DFT results

When L12 Pt₃Ag (Pm3̄m) is calculated with optB88-vdW (remark: doubtful: it includes the strain energy of another functional's geometry), the ΔE_f is 0.03 eV/atom.

We ran r2SCAN+D3(BJ)+SOC on substitutional S on the As site (SAs) (site 2 of 3) in CuSn₂As₃ (Cc) (1 out of 18) (remark: doubtful: it includes the strain energy of another functional's geometry) and found that its energy of substitution is 0.15 eV.

We ran DFT (PBEsol) on Hf₂V₃Fe (P6₃/mmc) and found that its density of states N(E) averaged over approximately E_F ± 0.4 eV is 1.004 states/eV per atom, its Hill shear modulus is 56.66 GPa, its aggregate Young's modulus Y (VRH) is 153.6 GPa, its C11 is 269.8 GPa, its C12 is 122.7 GPa and its C13 is 136.0 GPa.

We ran DFT (r2SCAN) on Zn₄Ag₃ (I4/mmm) and found that its lattice parameter along the a axis is 3.134 Å, its cell length c is 21.84 Å, its ρ is 9.061 g cm⁻³, its avg. NN distance r_NN is 2.698 Å and its average distance between Zn and its 14 nearest neighbours is 2.886 Å.

When the (1 0 0) face of MgLu₂Ge₂ (P4/mbm) (7.1 Å thick) is calculated with PET-OMAD-S (machine-learned potential), the E_surf is 1.33 J/m2.

When HfZrO (P21/c) is calculated with DFT (PBEsol), the density of states N(E) averaged over approximately E_F ± 0.4 eV is 0.433 states/eV per atom.

When Mg4Te3S (Amm2) is calculated with hybrid DFT (HSE06), the ρ is 3.341 g cm⁻³, the avg. NN distance r_NN is 2.627 Å, the lattice parameter along the a axis is 4.469 Å, the b is 10.89 Å, the cell length c is 10.46 Å and the average distance between Te and its 4 nearest neighbours is 2.775 Å.

We ran DFT (PBEsol) on a neutral vacancy on the Al sublattice (VAl) (site 5 of 6) in ordered Sc₀.₁₂₅Ga₀.₁₂₅Al₀.₇₅N (Pm) (32-atom simulation cell) (remark: doubtful: the moment doesn't fit the electron count, so bands are partly filled on this k-mesh) and found that its total magnetic moment per cell is 2.75 Bohr magnetons and its max. atomic spin moment m_s is 0.537 Bohr magnetons.

We ran DFT (r2SCAN) on a neutral vacancy on the N sublattice (VN) (site 3 of 4) in ordered Sn₁.₅GeSi₀.₅N₄ (R3m) (56-atom simulation cell) (remark: doubtful: the moment doesn't fit the electron count, so bands are partly filled on this k-mesh) and found that its total magnetic moment per cell is 0.750 Bohr magnetons and its max. atomic spin moment m_s is 0.104 Bohr magnetons.

We ran DFT (PBEsol) on Al2PAs (I-42d) (remark: doubtful) and found that its m_e* is 0.31 m0.

We ran hybrid DFT (HSE06) on a (001) film of YFe4Sn6 (about 9 Å thick (on the ordered crystal's own axes), with Ge for the outermost Sn) and found that its computed band-gap energy is 0.00 eV.

We ran PET-OMat-S (machine-learned potential) on MgLa₂N₂ (I4/mmm) and found that its compression modulus is 82 GPa.

We ran DFT (r2SCAN) on SrTeV2O8 (C2/m) (remark: doubtful: two programs disagree under PBEsol) and found that its Im(ñ) at 589 nm is 0.153 and its Im(ñ) at 193 nm is 1.240.

When the (001) surface of TiSnS4 (P21/c) (9.1 Å film) is calculated with DFT-LDA, the E_surf is 0.15 J/m2.

We ran MACE-MPA-0 (machine-learned potential) on the (101̄0) face of Sc₂Zn₃Al (P6₃/mmc) (4.5 Å thick) and found that its E_surf is 1.33 J/m2.

We ran r2SCAN+D3(BJ) on a freestanding sheet of HfPt₂S₃Se₃ (Cm) (N = 3 layers) and found that its computed band-gap energy is 0.50 eV.

When a neutral Zr-on-Ni antisite defect (ZrNi) (6-fold site) in LaZrNi₈B₂ (P6/mmm) (36-atom simulation cell) is calculated with DFT (PBEsol), the density of states N(E) averaged over approximately E_F ± 0.4 eV is 0.575 states/eV per atom.

We ran hybrid DFT (HSE06) on the (0 1 0) face of CdZn₂Te₃ (Imm2) (19.7 Å thick) and found that its avg. NN distance r_NN is 2.668 Å, its film thickness (nucleus to nucleus) is 18.32 Å and its shortest nearest-neighbor distance is 2.602 Å.

We ran BEEF-vdW on a neutral H interstitial in Sr2Ir3CuGa4 (P-4m2) (30-atom cell, from the pure elements) (remark: doubtful: it includes the strain energy of another functional's geometry) and found that its defect formation enthalpy ΔH_f is 0.37 eV.

We ran DFT (PBEsol) on HfTa₂C₂ (Immm) (remark: without LO-TO splitting) and found that its top zone-centre optical mode is 661 cm⁻¹.

We ran mBEEF on Co₂Cu₅Al₅ (P3m1) (remark: doubtful: it includes the strain energy of another functional's geometry) and found that its ΔE_f is -0.14 eV/atom.

When a neutral Ca-on-Ir antisite defect (CaIr) in CaIr₄Zn₈ (I4/mmm) (26-atom simulation cell) is calculated with DFT (r2SCAN), the mean outward NN displacement Δr around the defect is 0.129 Å and the maximum host-atom displacement is 0.697 Å.

When fluorite-type PtSn₂ is calculated with rev-vdW-DF2, the density of states N(E) averaged over approximately E_F ± 0.4 eV is 0.396 states/eV per atom.

When the (112̄0) face of SrLaAg₂Ge₂ (P3̄m1) (4.5 Å thick) is calculated with DFT (r2SCAN) (remark: doubtful), the density of states N(E) averaged over approximately E_F ± 0.2 eV is 0.767 states/eV per atom.

When the (110) surface of Hf2VPt (P4/mmm) (4.6 Å film) is calculated with MACE-MPA-0 (machine-learned potential), the E_surf is 1.62 J/m2.

When Cd7HgS7Se (R3m) is calculated with hybrid DFT (HSE06), the computed max. energy gap near E_F is 1.093 eV and the computed HOMO-LUMO gap is 1.093 eV.

When substitutional Si on the Ag site (SiAg) in tetragonal AgInS₂ (1 out of 10) is calculated with DFT (r2SCAN), the lattice parameter along the a axis is 5.921 Å, the cell length c is 11.21 Å, the average distance from the dopant site to its 4 nearest neighbors is 2.469 Å and the volume change per atom is -0.285 %.

We ran hybrid DFT (HSE06) on ordered Cd₀.₆Zn₀.₄Te₀.₈Se₀.₂ (Cm) and found that its compression modulus is 44 GPa.

When ordered Cd₀.₅Hg₀.₅Se (Cm) is calculated with DFT (r2SCAN), the ΔE_f is -0.49 eV/atom.

We ran DFT (r2SCAN) on Hg4SeTe2S (P1) and found that its computed band-gap energy is 0.00 eV.

When Sn substituting for As in Ga4P2AsSb (P2221) (1 in 4) is calculated with DFT (r2SCAN), the lattice parameter along the a axis is 5.732 Å, the b is 11.43 Å, the cell length c is 5.670 Å, the average distance from the dopant site to its 4 nearest neighbors is 2.560 Å and the volume change per atom is 1.610 %.

We ran DFT (r2SCAN) on BaSr2Sc2O6 (I4/mmm) and found that its computed band-gap energy is 2.35 eV.